Calculated properties

Task: estimate the AM05 result for Mg2ZnCd5O8 in #8.
Answer: average electron effective mass 0.14 m_0

Q: What does PBE give for a neutral Hg_Te center (site 1 of 6) in CdHgZn4Te6 in #156 (36-atom supercell, referenced to the pure elements)?
A: The defect formation enthalpy ΔH_f is 2.71 eV.

Task: estimate the rev-vdW-DF2 result for CrGaS2Br2 in #25.
Answer: ΔE_f -0.85 eV per atom

Q: What does PBEsol give for a neutral Si_Nb center in C11b NbSi2 in #139 (27-atom host supercell, Si-rich regime)?
A: The defect formation enthalpy ΔH_f is 1.78 eV.

Task: estimate the PBE+D3(BJ) result for a sheet of Bi4InSbTe9 in Cm (1 layer) (remark: doubtful).
Answer: electron affinity (EA) 4.54 eV

Q: What does PBEsol give for the (110) surface of CoFe in #221 (9.9 Å thick film)?
A: The magnetization M is 2.22 μB/atom.

Q: What does PBE give for the (111) surface of L12 Ni3Si (10.1 Å thick film)?
A: The density of states within about 0.2 eV of the Fermi energy is 0.956 states/eV per atom.

Q: What does PBE give for TaNb2WO8 in #35?
A: The density of states within about 0.4 eV of the Fermi energy is 0.410 states/eV per atom.

Q: What does PBE give for As substituting for Ge (site 7 of 11) in Ge11Si in P1 (1 in 22)?
A: The theoretical highest occupied to lowest unoccupied eigenvalue gap is 0.000 eV.

Q: What does PBE give for the (010) surface of WMn2B4 in #71 (7.7 Å thick film)?
A: The surface energy is 3.21 J/m².

Q: What does HSE06 give for the (100) surface of AlNbO4 in #4 (9.7 Å thick film)?
A: The theoretical bandgap energy is 4.00 eV.

Q: What does PBE give for the (110) surface of L10 MnGa (7.7 Å thick film)?
A: The surface energy is 1.41 J/m².

Task: estimate the WC result for LaZn3Si2 in #191.
Answer: density of states within about 0.4 eV of the Fermi energy 0.464 states/eV per atom

Task: estimate the PBEsol result for the (010) surface of marcasite FeTe2 in #58 (12.3 Å thick film).
Answer: density of states within about 0.2 eV of the Fermi energy 0.745 states/eV per atom, spin polarization near the Fermi level -46.43 % and largest local magnetic moment (spin contribution) 1.461 Bohr magnetons

Task: estimate the PBE+D3(BJ) result for a nanosheet of MnS2 in #2 (2 monolayers) (remark: doubtful).
Answer: cleavage energy E_cl 0.47 J/m²

Task: estimate the Stillinger-Weber (force field) result for Cd2Zn6S6TeSe in #6.
Answer: volume per atom 22.5 Å3/atom

Q: What does PBE give for Sn substituting for Al in ScGa2AlN4 in P-42m (1 in 4) (remark: doubtful)?
A: The total spin moment per cell is 0.394 Bohr magnetons and the largest local magnetic moment (spin contribution) is 0.030 Bohr magnetons.

Task: estimate the r²SCAN result for the (11-20) surface of Zr3MoN4 in P-6m2 (7.8 Å film) (remark: doubtful: it includes the strain energy of another functional's geometry).
Answer: surface energy 1.89 J/m²

Task: estimate the PBEsol result for the (100) surface of AlSb in #63 (10.9 Å thick film).
Answer: average nearest-neighbor distance 2.738 angstrom, film thickness (nucleus to nucleus) 8.775 angstrom and shortest nearest-neighbor distance 2.709 angstrom

Task: estimate the PBEsol result for Ba4Te3Se in #221.
Answer: frequency of the highest optical mode at Γ in the computed cell 113.3 1/cm and BaTe–BaSe mixing energy (Fm-3m endmembers as reference) 24.37 meV/atom

Q: What does MACE-MPA-0+D3(BJ) (machine-learned potential) give for In2Ga3As5 in #8?
A: The ΔE_f is -0.25 eV per atom.

Q: What does RPBE give for HfTa2O6 in #164?
A: The theoretical bandgap energy is 0.00 eV.

Q: What does rev-vdW-DF2 give for the (001) surface of cotunnite-type BaCl2 (18.7 Å thick film) (remark: doubtful: it includes the strain energy of another functional's geometry)?
A: The surface energy is 0.39 J/m².

Q: What does BLYP give for ZrPtSi2 in Pmn21?
A: The theoretical bandgap energy is 0.00 eV.